trigonal Al3CuNi (space group P3m1) by r2SCAN → energy of formation -0.46 eV per atom
orthorhombic Ta3N (space group Fddd) by r2SCAN → energy of formation -0.73 eV per atom